Simulation summary

gaseous Ga(OEt)⁺, doublet, cation of: ethoxogallium
functional: ωB97X-D3(BJ)
r(Ga-O): 2.219 angstrom

two-atom system of uncharged S and V in free space, lowest electronic state found, spin-unrestricted
functional: scalar-relativistic LDA
remark: unlike r2SCAN's
net number of unpaired electrons at 0.2 Å: 1
net number of unpaired electrons at 0.8 Å: 1
net number of unpaired electrons at 0.9 Å: 1
net number of unpaired electrons at 1 Å: 3
net number of unpaired electrons at 1.1 Å: 3
net number of unpaired electrons at 1.3 Å: 1

NbSn2 (#70), r2SCAN structure, axes a < b < c
functional: r²SCAN + SOC
ballistic conductance per unit area across the (111) plane: 0.352 ×10¹⁵ S/m²

gas-phase reaction ZnH(OEt) → ZnH + OEt
functional: a collision-limit estimate on ωB97M(2)//PBE0-D3(BJ)
remark: not checked against measurements
log10 k∞ (s⁻¹), upper bound, 200 °C: -23.1
log10 k∞ (s⁻¹), upper bound, 300 °C: -15.9
log10 k∞ (s⁻¹), upper bound, 400 °C: -10.8

Ni2Al3 (P-3m1), Ru on Ni's site
functional: PBEsol + defect scattering theory
remark: not checked against measurements
Tr(Δρ0)/(3c) (c → 0): 8.82 μΩ cm per at.%

CH3CHCH2(a) → CH2CHCH2(a) + H(a) on the Mo(321) facet
functional: harmonic transition-state theory on optB88-vdW//rev-vdW-DF2
remark: the same calculation in rev-vdW-DF2 missed its lab check on barriers
log10 kf(200 °C) in s⁻¹: 10.0
log10 kf(300 °C) in s⁻¹: 10.5
log10 kf(400 °C) in s⁻¹: 10.9
log10 of the reverse rate constant in s⁻¹ at 300 °C, per site at unit coverages: 2.5
log10 of the reactive sticking probability at 300 °C: 0.0

non-crystalline In–Ga–Zn oxide with [In]:[Ga]:[Zn] = 1:4:1, In atom (bonded to 6 O; 2.25 Å from the defect) at an O vacancy holding one H (charge +1; as H on metal; the missing O was bonded to 1 In and 2 Ga; nearest metals Ga at 1.7 Å, Ga at 1.9 Å, In at 2.2 Å, Ga at 3.4 Å and In at 3.4 Å)
functional: r²SCAN
remark: such values missed their lab check, which had only other elements; a learned potential made the glass; the sign means little, as η is near 1
¹¹⁵In C_Q: 171 MHz
EFG asymmetry parameter η: 0.99

gas-phase dissociative ionization e⁻ + Ge(OH)(hfac) → Ge(OH) + hfac⁺ (rearranged) + 2 e⁻, hfac: hexafluoroacetylacetonato
functional: PBE0-D3(BJ)//ωB97X-D3(BJ)
remark: not checked against measurements
thermochemical threshold at 0 K: 14.21 eV

amorphous InGaZnO4, In atom (bonded to 6 O; 3.98 Å from the defect) at an O vacancy (charge 0; the missing O was bonded to 2 In, 1 Ga and 1 Zn; nearest metals In at 2.0 Å, In at 2.1 Å, Ga at 2.4 Å, Zn at 2.4 Å and In at 3.2 Å)
functional: r²SCAN
remark: such values missed their lab check, which had only other elements; a learned potential made the glass
¹¹⁵In C_Q: 249 MHz
EFG asymmetry parameter η: 0.77

one Ag atom on suspended single-layer 1H-WS2 with a vacancy cluster of one W plus three nearest-neighbour S atoms, cut from the top face
functional: r²SCAN+rVV10
remark: not checked against measurements; leaving the opening costs more
out-of-plane diffusion barrier across the sheet from the top side, from the landing site: 0.43 eV
crossing barrier from the lower face to the upper face, with the landed adatom as initial state: 0.40 eV

rhombohedral YOF (R-3m), P on O's site
functional: DD-RSH-CAM
remark: an unsure finite-size correction; the host's gap may be too wide; this method missed its lab check
(5+/3+) thermodynamic transition level above the valence band edge: 4.23 eV
(5+/3+) thermodynamic transition level below the conduction band edge: 4.30 eV

Ir deposition on an Ir(111) substrate by thermal ALD with sequential exposures to IrCl3 and then B2H6, doses: 10 Pa for 2 s then 100 Pa for 10 s, with 5 s purges
functional: a mean-field microkinetic model on optB88-vdW//rev-vdW-DF2 (worse than guessing on published processes)
remark: this model missed its lab check; saturation is unsure, as dense layers rebuild the surface; self-limited growth, with solid IrB favoured
net growth per cycle (GPC) of Ir at 100 °C: 0.65 atoms/nm²

reaction 2 RuH2(PF3)4(g) + 3 SiH4(g) → Ru2Si3(s) + 8 PF3(g) + 8 H2(g)
functional: r²SCAN+rVV10//rev-vdW-DF2
remark: this method missed its lab check, putting depositions too far uphill
electronic energy of reaction: 2.70 eV
Gibbs reaction energy at 200 °C, all gases at 1 bar each: -5.17 eV
Gibbs reaction energy at 300 °C, all gases at 1 bar each: -6.65 eV
Gibbs reaction energy at 400 °C, all gases at 1 bar each: -8.12 eV

the reaction Al(acac)(CH3)2* → Al(CH3)2* + acac* on Al/Sc-terminated Al3Sc(111), acac: acetylacetonate
functional: harmonic transition-state theory on RPBE//rev-vdW-DF2
remark: an earlier saddle may be higher; the reactant is unbound in this method, so this means little
log10 kf(200 °C) in s⁻¹: 9.3
log10 kf(300 °C) in s⁻¹: 10.0
log10 kf(400 °C) in s⁻¹: 10.5

AlMe2(OiPr) adsorbed on bare Ru(0001), coverage 0.99 per nm², intact
functional: r²SCAN+rVV10
remark: at best metastable, as a reacted form is lower in r2SCAN+rVV10
surface distortion energy: 0.25 eV
deformation energy of the adsorbate: 0.71 eV
interaction energy between the distorted adsorbate and distorted surface: -3.52 eV
nonlocal dispersion component of E_ads: -0.84 eV

non-crystalline In–Ga–Zn oxide with [In]:[Ga]:[Zn] = 1:2:1, Zn atom (neighbours O at 1.98, 1.99, 2.16, 2.22 and 2.34 Å; nearest metal Ga at 3.22 Å; 2.44 Å from the defect) at interstitial H (charge +1; as a hydroxyl; nearest metals Ga at 2.4 Å, Ga at 2.4 Å, Zn at 2.4 Å, Ga at 2.7 Å and Zn at 2.9 Å)
functional: r²SCAN
remark: not checked against measurements; a learned potential made the glass; without the cell's charged background, about 0.2 eV higher per unit of positive charge; with the core hole its sign may differ
initial-state ΔBE(Zn 1s) vs. the Zn mean in the defect-free film: 0.29 eV
Zn 1s BE shift (initial state only, same atom, defective minus pristine): 0.42 eV

F⁻-induced cleavage of the Si–O bond in a SiF3-OGe(OH)3 cluster representing the oxide of SiGe in water, 3 further explicit waters, etchant at 1 mol/L, associative path
functional: ωB97M-V/SMD//B3LYP-D4
remark: this method missed its lab check
electronic energy of TS4 (Si–O bond cleavage) relative to the separated reactants: -103.4 kJ mol⁻¹
electronic energy change from the isolated reactants to the product complex: -117.4 kJ mol⁻¹

In0.5Al0.5As grown pseudomorphically on In0.5Ga0.5As(001), Al atom (bonded to 4 As at 2.48 Å; 0.7 Å into the In0.5Al0.5As from the interface) in a stack
functional: HSE06 ΔSCF
remark: atoms' shifts narrowly missed their lab check; one small model of the interface; the alloy is an ordered stand-in; the frozen core made Al's shifts 12% off in test molecules
core-level shift (CLS) of Al 2p from its mean binding energy at interior sites of the In0.5Al0.5As: -0.03 eV

the aqueous oxidation of the Si-Sn bond of SiH3-SnH3 (a cluster model of SiGeSn) by HO2⁻, 3 further explicit waters, etchant at 1 mol/L, multistep oxidation
functional: ωB97M-V/SMD//B3LYP-D4
remark: this method missed its lab check
maximum Gibbs energy rise from the reactants or any minimum to a later transition state at 25 °C: 42.1 kJ mol⁻¹
log10 of the reaction rate per bond in 1/s from the Eyring equation at 25 °C with 1 M etchant: 5.4
Eyring log(k2/M⁻¹ s⁻¹) per bond at 25 °C and infinite dilution: 5.4

freestanding Hf0.5Zr0.5O2 membrane with (101) faces and 8 cation layers, derived from the polar oIII polymorph (Pca2_1), polar axis c, Hf and Zr in alternate planes, in-plane lattice relaxed, with areas as cut, bare, faces named by its polarization as cut
functional: HSE06 on r²SCAN+rVV10 geometries
remark: not checked against measurements; the film left that phase as it relaxed, and what it became depends on the search; the k-mesh can miss a band edge
ionization potential of the positively poled surface: 7.82 eV
ionization potential (IP) of the negative polar face: 7.63 eV
EA of the positively polarized surface: 2.52 eV
electron affinity (negative polarization face): 2.33 eV
computed energy gap (counting any surface states): 5.3 eV

gas-phase reaction SnH3(NMe2) → SnH2 + HNMe2
functional: PBE0-D3(BJ)
remark: not checked against measurements
single-step barrier height in enthalpy at 298 K: 171.7 kJ mol⁻¹
ΔS‡ (298 K, 1 bar), one step: 2 J/(mol K)

free-standing (110) slab of cubic (Fm-3m) ZrO2 with 3 cation layers, bare, held to its symmetry
functional: one-shot HSE06 on r²SCAN+rVV10 orbitals and geometries
remark: not checked against measurements; keeps its phase only while its symmetry is held; the k-mesh can miss a band edge
EA (bulk band edge, mean of both faces): 1.25 eV

amorphous oxide of In and Ga in the atomic ratio 1:2, O atom (bonded to 1 In and 2 Ga at 1.80 to 2.31 Å), defect-free, quenched sample 2
functional: LAK on r²SCAN geometries
remark: such values missed their lab check; a learned potential made the glass; the sign means little, as η is near 1
¹⁷O C_Q: 5.31 MHz

gas-phase dissociative ionization e⁻ + InMe(OEt) → InMe + OEt⁺ (rearranged) + 2 e⁻
functional: CCSD(T)//ωB97X-D3(BJ)
remark: not checked against measurements
thermochemical threshold at 0 K: 8.17 eV